DFT results

1. interface of Al0.75In0.25P with Ga0.875In0.125P, pseudomorphic on GaP(001): HSE06 with spin–orbit coupling electron barrier from Al0.75In0.25P into Ga0.875In0.125P 0.433 eV, hole barrier from Al0.75In0.25P into Ga0.875In0.125P -0.344 eV, calculated band gap of Al0.75In0.25P 2.02 eV, calculated band gap of Ga0.875In0.125P 2.11 eV
2. GaAs/In0.3125Al0.25Ga0.4375As on GaAs(001): HSE06 with spin–orbit coupling electron barrier from GaAs into In0.3125Al0.25Ga0.4375As -0.0242 eV, hole barrier from GaAs into In0.3125Al0.25Ga0.4375As 0.00123 eV, calculated band gap of GaAs 1.30 eV, calculated band gap of In0.3125Al0.25Ga0.4375As 1.28 eV
3. interface of CdTe0.25S0.75 with Ga0.3125In0.6875As, pseudomorphic on Cd0.25Mg0.75Se(110): HSE06 with spin–orbit coupling (remark: this method failed a lab check: barrier for electrons) electron barrier from CdTe0.25S0.75 into Ga0.3125In0.6875As -0.304 eV
4. interface of In0.1875Al0.0625Ga0.75Sb with Al0.5In0.5Sb, pseudomorphic on In0.375Al0.625Sb(001): HSE06 with spin–orbit coupling electron barrier from In0.1875Al0.0625Ga0.75Sb into Al0.5In0.5Sb 0.543 eV, hole barrier from In0.1875Al0.0625Ga0.75Sb into Al0.5In0.5Sb 0.247 eV, calculated band gap of In0.1875Al0.0625Ga0.75Sb 0.239 eV, calculated band gap of Al0.5In0.5Sb 1.03 eV
5. GaSb/In0.875Al0.125As0.625Sb0.375 on GaSb(001): HSE06 with spin–orbit coupling electron barrier from GaSb into In0.875Al0.125As0.625Sb0.375 -0.588 eV, hole barrier from GaSb into In0.875Al0.125As0.625Sb0.375 0.259 eV, calculated band gap of GaSb 0.589 eV, calculated band gap of In0.875Al0.125As0.625Sb0.375 0.260 eV
6. interface of Y0.5La0.5InO3 with PbZrO3, pseudomorphic on BiScO3(001): a dielectric-dependent hybrid with spin–orbit coupling (remark: this method failed a lab check: barrier for electrons) electron barrier from Y0.5La0.5InO3 into PbZrO3 -0.843 eV
7. interface of MgSe0.5S0.5 with In0.9375Al0.0625As0.5P0.5, pseudomorphic on InP(110): HSE06 with spin–orbit coupling (remark: this method failed a lab check: barrier for electrons) electron barrier from MgSe0.5S0.5 into In0.9375Al0.0625As0.5P0.5 -0.828 eV
8. In0.4375Ga0.5625As/Al0.1875Ga0.8125As0.3125P0.6875 on GaAs(001): HSE06 with spin–orbit coupling electron barrier from In0.4375Ga0.5625As into Al0.1875Ga0.8125As0.3125P0.6875 0.481 eV, hole barrier from In0.4375Ga0.5625As into Al0.1875Ga0.8125As0.3125P0.6875 0.463 eV, calculated band gap of In0.4375Ga0.5625As 0.784 eV, calculated band gap of Al0.1875Ga0.8125As0.3125P0.6875 1.73 eV
9. interface of MgSe0.4375S0.5625 with ZnTe0.5S0.5, pseudomorphic on ZnSe(001): HSE06 with spin–orbit coupling electron barrier from MgSe0.4375S0.5625 into ZnTe0.5S0.5 -0.0495 eV, hole barrier from MgSe0.4375S0.5625 into ZnTe0.5S0.5 -1.64 eV, calculated band gap of MgSe0.4375S0.5625 3.84 eV, calculated band gap of ZnTe0.5S0.5 2.15 eV
10. interface of Al0.4375In0.5625As with Ga0.625Al0.375Sb, pseudomorphic on InP0.75Sb0.25(001): HSE06 with spin–orbit coupling electron barrier from Al0.4375In0.5625As into Ga0.625Al0.375Sb 0.689 eV, hole barrier from Al0.4375In0.5625As into Ga0.625Al0.375Sb -0.660 eV, calculated band gap of Al0.4375In0.5625As 1.02 eV, calculated band gap of Ga0.625Al0.375Sb 1.05 eV
11. interface of Ga0.9375Al0.0625Sb with GaSb, pseudomorphic on InAs(001): HSE06 with spin–orbit coupling electron barrier from Ga0.9375Al0.0625Sb into GaSb -0.0148 eV, hole barrier from Ga0.9375Al0.0625Sb into GaSb -0.0267 eV, calculated band gap of Ga0.9375Al0.0625Sb 0.652 eV, calculated band gap of GaSb 0.610 eV
12. interface of Al0.9375In0.0625N with Ga0.8125Al0.1875N, pseudomorphic on GaN(0001): HSE06 with spin–orbit coupling electron barrier from Al0.9375In0.0625N into Ga0.8125Al0.1875N -0.752 eV, calculated band gap of Al0.9375In0.0625N 4.72 eV, calculated band gap of Ga0.8125Al0.1875N 3.57 eV
13. interface of β-Al0.25In0.25Ga1.5O3 with β-Ga1.75Al0.25O3, pseudomorphic on β-Al0.5In0.25Ga1.25O3(−201): a dielectric-dependent hybrid with spin–orbit coupling electron barrier from β-Al0.25In0.25Ga1.5O3 into β-Ga1.75Al0.25O3 0.0438 eV, calculated band gap of β-Al0.25In0.25Ga1.5O3 5.00 eV, calculated band gap of β-Ga1.75Al0.25O3 5.14 eV
14. interface of LaSc0.25Ga0.75O3 with K0.5Ag0.5Nb0.75Sb0.25O3, pseudomorphic on KTaO3(001): a dielectric-dependent hybrid with spin–orbit coupling (remark: this method failed a lab check: barrier for electrons) electron barrier from LaSc0.25Ga0.75O3 into K0.5Ag0.5Nb0.75Sb0.25O3 -3.23 eV
15. interface of In0.1875Al0.0625Ga0.75As with Al0.5Ga0.5As0.75Sb0.25, pseudomorphic on GaAs(001): HSE06 with spin–orbit coupling electron barrier from In0.1875Al0.0625Ga0.75As into Al0.5Ga0.5As0.75Sb0.25 0.434 eV, hole barrier from In0.1875Al0.0625Ga0.75As into Al0.5Ga0.5As0.75Sb0.25 -0.111 eV, calculated band gap of In0.1875Al0.0625Ga0.75As 1.12 eV, calculated band gap of Al0.5Ga0.5As0.75Sb0.25 1.44 eV
16. interface of β-In0.5Al0.5GaO3 with β-Al0.25In0.25Ga1.5O3, pseudomorphic on β-Ga2O3(001): a dielectric-dependent hybrid with spin–orbit coupling electron barrier from β-In0.5Al0.5GaO3 into β-Al0.25In0.25Ga1.5O3 0.0290 eV, calculated band gap of β-In0.5Al0.5GaO3 4.81 eV, calculated band gap of β-Al0.25In0.25Ga1.5O3 5.04 eV
17. interface of GaAs with Al0.9375Ga0.0625As0.625P0.375, pseudomorphic on GaAs(001): HSE06 with spin–orbit coupling electron barrier from GaAs into Al0.9375Ga0.0625As0.625P0.375 -0.0441 eV, hole barrier from GaAs into Al0.9375Ga0.0625As0.625P0.375 0.683 eV, calculated band gap of GaAs 1.30 eV, calculated band gap of Al0.9375Ga0.0625As0.625P0.375 1.94 eV
18. interface of Al0.125In0.875As with AlSb, pseudomorphic on InP0.6875Sb0.3125(001): HSE06 with spin–orbit coupling electron barrier from Al0.125In0.875As into AlSb 1.20 eV, hole barrier from Al0.125In0.875As into AlSb -0.270 eV, calculated band gap of Al0.125In0.875As 0.487 eV, calculated band gap of AlSb 1.42 eV
19. interface of β-Ga1.75Al0.25O3 with β-Al0.75In0.5Ga0.75O3, pseudomorphic on β-Ga1.75Al0.25O3(010): a dielectric-dependent hybrid with spin–orbit coupling electron barrier from β-Ga1.75Al0.25O3 into β-Al0.75In0.5Ga0.75O3 -0.308 eV, calculated band gap of β-Ga1.75Al0.25O3 5.31 eV, calculated band gap of β-Al0.75In0.5Ga0.75O3 4.95 eV
20. interface of AlSb0.1875As0.8125 with InP, pseudomorphic on In0.5Al0.5As(001): HSE06 with spin–orbit coupling electron barrier from AlSb0.1875As0.8125 into InP -0.364 eV, hole barrier from AlSb0.1875As0.8125 into InP 0.250 eV, calculated band gap of AlSb0.1875As0.8125 1.50 eV, calculated band gap of InP 1.39 eV
21. interface of Ge0.84375Si0.15625 with Ge0.71875Si0.28125, pseudomorphic on Si(001): HSE06 with spin–orbit coupling electron barrier from Ge0.84375Si0.15625 into Ge0.71875Si0.28125 -0.0548 eV, hole barrier from Ge0.84375Si0.15625 into Ge0.71875Si0.28125 0.133 eV, calculated band gap of Ge0.84375Si0.15625 0.552 eV, calculated band gap of Ge0.71875Si0.28125 0.630 eV
22. interface of AlSb with GaSb0.9375As0.0625, pseudomorphic on GaSb(110): HSE06 with spin–orbit coupling electron barrier from AlSb into GaSb0.9375As0.0625 -0.548 eV, hole barrier from AlSb into GaSb0.9375As0.0625 -0.404 eV, calculated band gap of AlSb 1.43 eV, calculated band gap of GaSb0.9375As0.0625 0.481 eV
23. interface of GaAs with In0.0625Al0.3125Ga0.625P, pseudomorphic on GaAs(001): HSE06 with spin–orbit coupling electron barrier from GaAs into In0.0625Al0.3125Ga0.625P 0.00392 eV, hole barrier from GaAs into In0.0625Al0.3125Ga0.625P 0.491 eV, calculated band gap of GaAs 1.30 eV, calculated band gap of In0.0625Al0.3125Ga0.625P 1.80 eV
24. interface of GaSb with In0.125Al0.625Ga0.25Sb, pseudomorphic on AlSb(001): HSE06 with spin–orbit coupling electron barrier from GaSb into In0.125Al0.625Ga0.25Sb 0.533 eV, hole barrier from GaSb into In0.125Al0.625Ga0.25Sb 0.290 eV, calculated band gap of GaSb 0.466 eV, calculated band gap of In0.125Al0.625Ga0.25Sb 1.29 eV
25. Si0.5625Ge0.4375/Si on Si0.75Ge0.25(001): HSE06 with spin–orbit coupling electron barrier from Si0.5625Ge0.4375 into Si -0.307 eV, hole barrier from Si0.5625Ge0.4375 into Si 0.333 eV, calculated band gap of Si0.5625Ge0.4375 0.936 eV, calculated band gap of Si 0.961 eV
26. interface of MgS0.4375Se0.4375Te0.125 with Hg0.5625Zn0.4375S0.1875Se0.625Te0.1875, pseudomorphic on InP(001): HSE06 with spin–orbit coupling electron barrier from MgS0.4375Se0.4375Te0.125 into Hg0.5625Zn0.4375S0.1875Se0.625Te0.1875 -1.65 eV, hole barrier from MgS0.4375Se0.4375Te0.125 into Hg0.5625Zn0.4375S0.1875Se0.625Te0.1875 -0.917 eV, calculated band gap of MgS0.4375Se0.4375Te0.125 3.21 eV, calculated band gap of Hg0.5625Zn0.4375S0.1875Se0.625Te0.1875 0.644 eV
27. In0.9375Ga0.0625As0.9375Sb0.0625/In0.75Al0.25As0.8125Sb0.1875 on InAs(001): HSE06 with spin–orbit coupling electron barrier from In0.9375Ga0.0625As0.9375Sb0.0625 into In0.75Al0.25As0.8125Sb0.1875 0.347 eV, hole barrier from In0.9375Ga0.0625As0.9375Sb0.0625 into In0.75Al0.25As0.8125Sb0.1875 -0.00675 eV, calculated band gap of In0.9375Ga0.0625As0.9375Sb0.0625 0.202 eV, calculated band gap of In0.75Al0.25As0.8125Sb0.1875 0.542 eV
28. interface of GaSb with Ga0.8125Al0.1875Sb, pseudomorphic on GaSb(001): HSE06 with spin–orbit coupling electron barrier from GaSb into Ga0.8125Al0.1875Sb 0.127 eV, hole barrier from GaSb into Ga0.8125Al0.1875Sb 0.0837 eV, calculated band gap of GaSb 0.589 eV, calculated band gap of Ga0.8125Al0.1875Sb 0.800 eV
29. In0.3125Ga0.6875As0.875P0.125/InP on InAs0.375P0.625(001): HSE06 with spin–orbit coupling electron barrier from In0.3125Ga0.6875As0.875P0.125 into InP 0.274 eV, hole barrier from In0.3125Ga0.6875As0.875P0.125 into InP 0.483 eV, calculated band gap of In0.3125Ga0.6875As0.875P0.125 0.492 eV, calculated band gap of InP 1.25 eV
30. interface of Si with Ge, pseudomorphic on Ge(110): HSE06 with spin–orbit coupling electron barrier from Si into Ge 0.447 eV, hole barrier from Si into Ge -0.576 eV, calculated band gap of Si 0.845 eV, calculated band gap of Ge 0.716 eV [experiment: the interface of Si with Ge: conduction band offset = 0.12 eV (Si's edge is the higher, 298 K, n-n heterojunction, Ge grown on cleaved Si, capacitance-voltage), valence band offset = 0.4 eV (Ge's edge is the higher, (111) face, thin Si overlayer on (111) Ge, probably not pseudomorphic, photoemission spectroscopy)]
31. In0.25Ga0.75As0.1875Sb0.8125/GaSb on GaSb(001): HSE06 with spin–orbit coupling electron barrier from In0.25Ga0.75As0.1875Sb0.8125 into GaSb 0.293 eV, hole barrier from In0.25Ga0.75As0.1875Sb0.8125 into GaSb -0.0391 eV, calculated band gap of In0.25Ga0.75As0.1875Sb0.8125 0.335 eV, calculated band gap of GaSb 0.589 eV
32. interface of In0.8125Ga0.1875As0.875P0.125 with In0.6875Al0.3125As0.5P0.5, pseudomorphic on InP(001): HSE06 with spin–orbit coupling electron barrier from In0.8125Ga0.1875As0.875P0.125 into In0.6875Al0.3125As0.5P0.5 0.560 eV, hole barrier from In0.8125Ga0.1875As0.875P0.125 into In0.6875Al0.3125As0.5P0.5 0.351 eV, calculated band gap of In0.8125Ga0.1875As0.875P0.125 0.542 eV, calculated band gap of In0.6875Al0.3125As0.5P0.5 1.45 eV